formula  space group  system  functional  remark  result
tetragonal NbAl3  I4/mmm  D022 structure, in compression along [100], other stresses relaxed  DFT (r2SCAN)  past the first instability in r2SCAN  strain perpendicular to both the compression axis and [010] at 12% axial shortening 2.7 %; strain perpendicular to both the compression axis and [010] at 13% axial shortening 3.1 %; strain perpendicular to both the compression axis and [010] at 14% axial shortening 3.6 %
HCO(ads) on Ru(0001) at a preadsorbed dmpd coverage of 1.3 nm⁻²  -  1.59 nm² cell, dmpd: 2,4-dimethylpentadienyl  r²SCAN+rVV10//rev-vdW-DF2  the same calculation in rev-vdW-DF2 missed its lab check on clean surfaces; an adsorbed state may be short-lived  formation energy referenced to gas-phase CH4, H2O and H2 1.22 eV
Pb interface diffusion at the Rh(111) ∥ α-Al2O3(0001) CSL interface (Al-terminated)  -  matched at 3:1 surface cells, rotated by 30°, Al2O3 strained by -2.2% and -2.2%  DFT (PBEsol)  the same calculation in r2SCAN missed its lab check; an idealized interface; the cell's two interfaces act on each other across the thin layer  segregation energy referenced to the solute's lowest-energy site in bulk Rh (negative values favor segregation) -1.19 eV
P-4m2 Si3Ge with 1.9×10²⁰ Sb atoms/cm³ occupying 0.521% of the Si positions  -  ordered alloy, periodic array of neutral dopants, site beside 2 Si and 2 Ge, at the undoped r2SCAN lattice, site symmetry mm2, no spin-orbit coupling  TASK on r²SCAN geometries  the same calculation in HSE06 missed its lab check; another form is close in energy, and other methods may prefer it; the sampled k-points may miss some valleys  optical mass of the pristine host at the same free-electron density with compensating jellium 0.445 mₑ; bare plasma frequency ω_p of the dopant-free host with equally many electrons in jellium 0.764 eV
SiO2-on-silicon system with (110) substrate orientation  -  O atom (bonded to 2 Si at 1.63 to 1.65 Å with an angle of 124°; 2.6 Å from the defect's centre; 5.9 Å into the amorphous SiO2 from the interface) at an O vacancy (charge 0; 3.4 Å into the amorphous SiO2 from the interface) in a stack  HSE06 ΔSCF  atoms' shifts narrowly missed their lab check; one small model of the interface  O 1s core-level shift relative to the same atom in the defect-free structure -0.35 eV
pristine W(110)  -  one impact of a neutral 25 eV O atom, incident along the normal, on a line that passes 0.87 Å from W at the top and 0.84 Å from W 2.1 Å below the top, slab at 0 K, at the moment of the greatest force on the projectile  DFT (r2SCAN)  not checked against measurements; one trajectory, not a mean  E_pot relative to the resting slab plus the isolated projectile 10.39 eV
low-density a-InGaZnO4 model with ρ = 4.75 g·cm⁻³  -  O atom (neighbours Ga at 1.87 Å (which has 4 O), In at 2.07 Å (5 O), In at 2.24 Å (6 O); 1.81 Å from the defect) at an O vacancy (charge +2; the missing O was bonded to 2 In and 1 Ga; nearest metals Ga at 2.1 Å, In at 2.3 Å, In at 3.2 Å, In at 3.2 Å and Zn at 4.0 Å)  r²SCAN ΔSCF  not checked against measurements; a learned potential made the glass; includes a lasting rearrangement of the glass; without the cell's charged background, about 0.2 eV higher per unit of positive charge  O 1s binding energy relative to the average for oxygen in the defect-free film 0.37 eV
a-InGaZnO (In:Ga:Zn = 2:1:3)  -  O atom (bonded to 4 In; 2.99 Å from the defect) at interstitial H (charge +1; as a hydroxyl; nearest metals Zn at 2.5 Å, Zn at 2.5 Å, Zn at 2.6 Å, In at 2.7 Å and In at 3.2 Å)  HSE06 on r²SCAN geometries  such values missed their lab check; a learned potential made the glass; includes a lasting rearrangement of the glass  NQCC C_Q for ¹⁷O 2.79 MHz
Ge(110) slab with H atoms on the remaining surface sites  -  band of the rock of SiH2 bonded to Ge and Si (mixed with the rock of SiH3 bonded to Si; one mode per cell) at the reacting site after the step Si2H6(g) → Si2H5* + H* (at two bonded surface atoms (bare Ge and bare Ge)), 1.4 nm² cell  DFT (PBEsol)  not checked against measurements; the product may have lower forms; less sure, as it couples to atoms that were held  infrared intensity per cell for polarization perpendicular to the surface 0.6 km/mol
2H-AlN  -  Zr_Al-N_i, charge +1, spin 1/2, about C1 symmetry, nucleus: Al with 4 N at 1.79 to 1.86 Å, 1.79 Å from the atom with the most spin  hybrid DFT (HSE06)  the isotropic part lacks core polarization  smallest-magnitude principal value of the ²⁷Al hyperfine tensor -11.4 MHz; ²⁷Al principal hyperfine constant A_ii (middle in magnitude) -15.3 MHz; principal ²⁷Al hyperfine coupling of largest magnitude -15.8 MHz
amorphous Nb2O5  -  reaction Nb-O + HF → Nb-F + H-O of one molecule with one Nb-O bond, at one 2 Å bond picked as typical, with the attacked Nb bonded to 6 O, and the leaving O to 2 Nb at an angle of 163° to the bond  r²SCAN on r²SCAN+rVV10 geometries  barely checked against measurements; a learned potential made the glass; other bonds change too; probably about 0.2 eV too low, to judge by coupled cluster on molecules; the search is unsure in glasses with a metal; includes the molecule's move from another atom, where it may react more easily; the attacked bond doesn't fully break  activation energy relative to the molecule's lowest-energy state next to the bond 1.07 eV
reaction H2* → 2 H* on Ni/Si-terminated NiSi(010) (axes b < a < c)  -  -  rev-vdW-DF2  -  breaking H–H bond length in the transition state 1.38 Å; magnitude of the imaginary vibrational wavenumber at the saddle point, slab kept rigid 795 cm⁻¹; transition-state net Bader charge of the adsorbate -0.20 e; ZPE(TS) − ZPE(reactant state) -0.09 eV
beta-Si3N4  -  Ag_Si center, charge -1, spin 1, about Cs symmetry, nucleus: N with 3 Si at 1.72 to 1.74 Å, 4.62 Å from the atom with the most spin  DD-PBE0 on HSE06 geometries  -  ¹⁴N isotropic hyperfine coupling constant 3.83 MHz; axial part b of the ¹⁴N hyperfine interaction (A∥ = a_iso + 2b) 1.34 MHz; C_Q(¹⁴N) -2.10 MHz; Voronoi spin population of the atom 0.047 electrons
wurtzite GaN with 8.33% Ca and 8.33% Sn on the cation sublattice  -  stress-free, one quasi-random Ga40Ca4Sn4N48 cell, uniform polarization reversal through the layered hexagonal structure  HSE06 on r²SCAN+rVV10 geometries  not checked against measurements  transition-state energy for polarization switching, relative to the initial polar state 396.4 meV per formula unit
GaMe3 adsorbed on bare ZrN(100)  -  coverage 0.73 per nm², intact  vdW-DF2  -  d_min(Ga_ads-N_surf) 2.19 Å
a-WO3  -  reaction W-O + NH3 → W-NH2 + H-O of one molecule with one W-O bond, at one 1.94 Å bond picked for a low transition state, with the attacked W bonded to 5 O, and the leaving O to 2 W at an angle of 105° to the bond, at the transition state  r²SCAN+rVV10  a learned potential made the glass; other bonds change too; its cells are open ones, with large voids  imaginary wavenumber ν̃‡ with the spectator glass atoms fixed 533 cm⁻¹; W···O separation of the attacked centre and the leaving atom 3.04 Å; distance of the molecule's nitrogen atom from the attacked tungsten atom 2.03 Å; internuclear distance r from the transferred H to the N of the attacking molecule 1.37 Å; leaving O–transferred H separation 1.14 Å